PET-OMat-S (machine-learned potential) gives ordered Hf₂In₀.₅Ga₀.₅ (Cmmm) a volume of 21 Å3/atom.
r²SCAN gives a sheet of WMoS₃Se (+1% in-plane uniaxial strain perpendicular to the shortest lattice vector) (remark: doubtful) an ionization energy of 6.0 eV.
PET-OMat-S (machine-learned potential) gives LaTiNi₂Ge₂ (P3̄m1) (+3% biaxial strain parallel to (0001)) a strain energy of 23.06 meV per atom and a mean in-plane stress (negative in compression) of 6.753 GPa.
MACE-MPA-0 (machine-learned potential) predicts that CaCoNiGe₂ (P4₂/mmc) (remark: without LO-TO splitting) has an ω_max(Γ) of 242 1/cm.
WC predicts that Ag8Cu (C2/m) has a density of states within about 0.2 eV of the Fermi energy of 0.239 states/eV per atom.
BEEF-vdW predicts that La₄AgZn₂Al (C2) (remark: doubtful: it includes the strain energy of another functional's geometry) has an energy relative to the R3̄m ordering of -1.612 meV per atom.
r2SCAN+rVV10 gives MgHg2Zn2Se5 (R3m) a me* of 0.06 m_e.
PBEsol+SOC gives PoSe3 (Im-3m) (+1.5% biaxial strain in the (001) plane) a density of states within about 0.2 eV of the Fermi energy of 0.554 states/eV per atom and a mean Fermi velocity ⟨vF⟩ of 10.62 10⁵ m/s.
GGA-PBEsol predicts that Ni₁₂AlAgCu₂ (P1̄) (-1.5% biaxial strain parallel to (010)) has a density of states within about 0.4 eV of the Fermi energy of 1.281 states/eV per atom, a spin polarization near the Fermi level of -41.12 %, a highest spin magnetic moment among all atomic sites of 0.478 Bohr magnetons, a strain energy of 4.280 meV per atom and a mean in-plane stress (negative in compression) of -4.323 GPa.
HSE predicts that Hf₂Ti₄NiSb (Pm) (-0.8% biaxial strain parallel to (100)) has a density of states within about 0.2 eV of the Fermi energy of 0.625 states/eV per atom, a strain energy of 1.673 meV per atom and a mean in-plane stress (negative in compression) of -2.000 GPa.
r2SCAN+rVV10 predicts that ScMnNi₄ (F4̄3m) has a density of states within about 0.2 eV of the Fermi energy of 0.723 states/eV per atom, a spin polarization near the Fermi level of -64.07 % and a highest spin magnetic moment among all atomic sites of 4.009 Bohr magnetons.
rVV10 predicts that Mn₃FeCo₄ (P4/mmm) has an atomic orbital magnetic moment (most magnetic element) of 0.014 Bohr magnetons, a Voigt-Reuss-Hill Poisson ratio ν_VRH of 0.270, a longitudinal sound speed in the polycrystalline material of 6.438 km s⁻¹, an isotropic aggregate VS of 3.612 km s⁻¹ and a Debye temperature derived from elastic moduli of 526.5 K.
SOGGA gives Ni₇Sn (Fm3̄m) (external pressure of 1.5 GPa) a density of states within about 0.2 eV of the Fermi energy of 1.401 states/eV per atom, a spin polarization near the Fermi level of -60.83 % and a highest spin magnetic moment among all atomic sites of 0.574 Bohr magnetons.
vdW-DF-C09 predicts that TiCoPtAl (Pmma) (under uniaxial strain of +1.5% in the [010] direction, other dimensions fixed) has a density of states within about 0.2 eV of the Fermi energy of 0.710 states/eV per atom.
GGA-PBEsol predicts that Sc₄CGa₂ (I4/mmm) (in the unit cell of Y₄CGa₂) has a bulk modulus B0 of 16 GPa.
r²SCAN predicts that Pb₂Cd₂SSe₃ (Cm) (external pressure of 1.5 GPa) has a volume of 25 Å3/atom.